First-principles data

Compound & Case & Functional & Remark & Result \\
\hline
free pair of neutral boron and bromine atoms & lowest-energy state found, zero impact parameter, as a function of c.m. collision energy & scalar-relativistic Hartree-Fock & not checked against measurements & classical turning point at 1000 eV 0.3596 angstrom; classical turning point at 3000 eV 0.2144 angstrom \\
an isolated pair of neutral H and Al atoms & lowest electronic state found, head-on collision, by centre-of-mass energy & scalar-relativistic Hartree-Fock & not checked against measurements & classical turning point at 1 eV 1.122 angstrom; classical turning point at 3 eV 1.032 angstrom; classical turning point at 10 eV 0.856 angstrom; classical turning point at 30 eV 0.631 angstrom; classical turning point at 100 eV 0.3652 angstrom; classical turning point at 300 eV 0.2122 angstrom \\
free pair of neutral hydrogen and rhodium atoms & lowest-energy state found, zero impact parameter, as a function of c.m. collision energy & scalar-relativistic ωB97M-V & not checked against measurements & classical turning point at 1000 eV 0.1903 angstrom; classical turning point at 3000 eV 0.1021 angstrom \\
free pair of neutral boron and lead atoms & lowest-energy state found, zero impact parameter, as a function of c.m. collision energy & scalar-relativistic CCSD(T) & not checked against measurements & classical turning point at 300 eV 0.654 angstrom; classical turning point at 1000 eV 0.4387 angstrom \\
free pair of neutral chlorine and manganese atoms & lowest-energy state found, zero impact parameter, as a function of c.m. collision energy & scalar-relativistic ωB97M-V & not checked against measurements & classical turning point at 1000 eV 0.4729 angstrom; classical turning point at 3000 eV 0.3149 angstrom \\
free pair of neutral magnesium and barium atoms & lowest-energy state found, zero impact parameter, as a function of c.m. collision energy & scalar-relativistic PBE0 & not checked against measurements & classical turning point at 1000 eV 0.540 angstrom; classical turning point at 3000 eV 0.3621 angstrom \\
free pair of neutral molybdenum and cesium atoms & lowest-energy state found, zero impact parameter, as a function of c.m. collision energy & scalar-relativistic PBE0 & not checked against measurements & classical turning point at 1 eV 2.439 angstrom; classical turning point at 3 eV 2.153 angstrom; classical turning point at 10 eV 1.835 angstrom; classical turning point at 30 eV 1.560 angstrom; classical turning point at 100 eV 1.256 angstrom; classical turning point at 300 eV 0.980 angstrom \\
free pair of neutral chromium and iron atoms & lowest-energy state found, zero impact parameter, as a function of c.m. collision energy & scalar-relativistic PBE0 & not checked against measurements & classical turning point at 1 eV 1.795 angstrom; classical turning point at 3 eV 1.544 angstrom; classical turning point at 10 eV 1.277 angstrom; classical turning point at 30 eV 1.099 angstrom; classical turning point at 100 eV 0.886 angstrom; classical turning point at 300 eV 0.691 angstrom \\
free pair of neutral zinc and selenium atoms & lowest-energy state found, zero impact parameter, as a function of c.m. collision energy & scalar-relativistic CCSD(T) & not checked against measurements & classical turning point at 1000 eV 0.582 angstrom; classical turning point at 3000 eV 0.4046 angstrom \\
neutral Te atom interacting with a second neutral Te atom in vacuum & lowest-energy state found, zero impact parameter, as a function of c.m. collision energy & scalar-relativistic LDA & not checked against measurements & classical turning point at 1 eV 2.000 angstrom; classical turning point at 3 eV 1.933 angstrom; classical turning point at 10 eV 1.784 angstrom; classical turning point at 30 eV 1.566 angstrom; classical turning point at 100 eV 1.270 angstrom; classical turning point at 300 eV 1.008 angstrom \\
free pair of neutral bromine and platinum atoms & lowest-energy state found, zero impact parameter, as a function of c.m. collision energy & scalar-relativistic r2SCAN & not checked against measurements; lacks spin-orbit coupling, which matters here & classical turning point at 1 eV 1.790 angstrom; classical turning point at 3 eV 1.726 angstrom; classical turning point at 10 eV 1.592 angstrom; classical turning point at 30 eV 1.406 angstrom; classical turning point at 100 eV 1.163 angstrom \\
free pair of neutral arsenic and niobium atoms & lowest-energy state found, zero impact parameter, as a function of c.m. collision energy & scalar-relativistic CCSD(T) & not checked against measurements & classical turning point at 1 eV 1.799 angstrom; classical turning point at 3 eV 1.733 angstrom; classical turning point at 10 eV 1.591 angstrom; classical turning point at 30 eV 1.381 angstrom; classical turning point at 100 eV 1.110 angstrom; classical turning point at 300 eV 0.855 angstrom \\
an isolated pair of neutral Ca and Hg atoms & lowest electronic state found, head-on collision, by centre-of-mass energy & scalar-relativistic ωB97M-V & not checked against measurements & classical turning point at 1 eV 2.561 angstrom; classical turning point at 3 eV 2.216 angstrom; classical turning point at 10 eV 1.799 angstrom; classical turning point at 30 eV 1.455 angstrom; classical turning point at 100 eV 1.131 angstrom; classical turning point at 300 eV 0.875 angstrom \\
free pair of neutral rubidium and bismuth atoms & lowest-energy state found, zero impact parameter, as a function of c.m. collision energy & scalar-relativistic Hartree-Fock & not checked against measurements; lacks spin-orbit coupling, which matters here & classical turning point at 1 eV 2.799 angstrom; classical turning point at 3 eV 2.462 angstrom; classical turning point at 10 eV 1.998 angstrom; classical turning point at 30 eV 1.638 angstrom; classical turning point at 100 eV 1.282 angstrom \\
an isolated pair of neutral O and Rb atoms & lowest electronic state found, head-on collision, by centre-of-mass energy & scalar-relativistic LDA & not checked against measurements & classical turning point at 1 eV 1.486 angstrom; classical turning point at 3 eV 1.406 angstrom; classical turning point at 10 eV 1.245 angstrom; classical turning point at 30 eV 1.058 angstrom; classical turning point at 100 eV 0.841 angstrom; classical turning point at 300 eV 0.637 angstrom \\
free pair of neutral beryllium and iron atoms & lowest-energy state found, zero impact parameter, as a function of c.m. collision energy & scalar-relativistic PBE0 & not checked against measurements & classical turning point at 1 eV 1.564 angstrom; classical turning point at 3 eV 1.360 angstrom; classical turning point at 10 eV 1.111 angstrom; classical turning point at 30 eV 0.876 angstrom; classical turning point at 100 eV 0.655 angstrom; classical turning point at 300 eV 0.4613 angstrom \\